Simulation summary

According to HSE12, a Ta substitutional on Ir in Al<sub>3</sub>Ir in P6<sub>3</sub>/mmc, No. 194 (x_Ta = 5.56%) has a density of states within about 0.4 eV of the Fermi energy of 0.102 states/eV per atom.

At the HSE06 level, a neutral K vacancy in KLaSiSe4 in P21 (28-atom cell) shows a theoretical largest gap near E<sub>F</sub> of 3.060 eV and a theoretical E<sub>gap</sub> (HOMO-LUMO) of 0.000 eV.

At the optB88-vdW level, the neutral Ti vacancy (site 1 of 2) in SnNbTi<sub>2</sub> in Ama2, No. 40 (32-atom supercell) shows a density of states within about 0.4 eV of the Fermi energy of 1.296 states/eV per atom.

According to LDA, a neutral Ag antisite on the Zn site (14-fold site) in Zn<sub>3</sub>AgRh<sub>2</sub> in Cmmm, No. 65 (24-atom cell, μ<sub>i</sub> = μ<sub>i</sub>(pure element)) (remark: doubtful: it includes the strain energy of another functional's geometry) has a defect formation energy of 1.1 eV.

According to HSE06, Mg<sub>2</sub>SrBa<sub>3</sub>S<sub>4</sub>Br<sub>4</sub> in Amm2, No. 38 has a mass density of 4.102 g cm⁻³, a mean nearest-neighbour distance of 2.814 angstrom, an a of 6.997 angstrom, a lattice constant b of 6.995 angstrom, a lattice constant c of 16.47 angstrom and a mean interatomic distance between barium and its 14 nearest neighbouring atoms of 3.619 angstrom.

According to r2SCAN, SrIr2Ge2 in I4/mmm has a formation enthalpy of -0.7 eV per atom.

According to r2SCAN+rVV10, a two-dimensional structure of GeBi<sub>2</sub>S<sub>4</sub> in R-3m, No. 166 (2-layer stack) has an electron affinity of 5.1 eV.

According to revTPSS, a sheet of Sc2SbAsSTe5 (remark: doubtful) has a valence band maximum below the vacuum level of 4.9 eV.

According to r2SCAN, Zn<sub>3</sub>Cu<sub>2</sub>PdSc<sub>2</sub>Hf in Amm2, No. 38 (remark: doubtful: it includes the strain energy of another functional's geometry) has a formation enthalpy of -0.4 eV per atom.

At the HSE06 level, the (010) surface of BiAlCa<sub>2</sub>O<sub>6</sub> in P2<sub>1</sub>/c, No. 14 (t<sub>film</sub> = 8.4 Å) shows an electron affinity of 4.8 eV.

At the sX-LDA level, the (11-20) surface of AuLaAsH in P3m1, No. 156 (t<sub>film</sub> = 13.0 Å) shows a theoretical VBM–CBM gap of 0.3 eV.

At the rev-vdW-DF2 level, the (010) surface of Mg3WO6 in P21/c (10.6 Å film) shows a valence band maximum below the vacuum level of 6.0 eV.

According to HISS, the (11-20) surface of Al<sub>2</sub>InB<sub>2</sub>As<sub>5</sub> in R3m, No. 160 (t<sub>film</sub> = 3.8 Å) (remark: doubtful: it includes the strain energy of another functional's geometry) has a surface energy per unit area of 0.4 J m-2.

According to MACE-MPA-0 (machine-learned potential), an As substitutional on Cr in C15 Cr<sub>2</sub>Nb in Fd-3m, No. 227 (1/16 substitution) has a substitution energy of -1.0 eV.

According to HSE06, As substituting for S in MgHgS2 in I-42d (1 in 16) (remark: doubtful) has a substitution energy of 2.6 eV.

According to HISS+SOC, the (11-20) surface of HfBaAs<sub>2</sub> in R-3m, No. 166 (t<sub>film</sub> = 10.0 Å) (remark: doubtful) has a theoretical VBM–CBM gap of 0.3 eV.